Calculated properties

An O atom (bonded to 3 In and 1 Zn at 1.95 to 2.45 Å) in amorphous phase of InGaZnO4 (3 K/ps quench) (no defects, quench #2) was studied in HSE06 on r²SCAN geometries (remark: such values missed their lab check; a learned potential made the glass), where its ¹⁷O C_Q equals -2.75 MHz.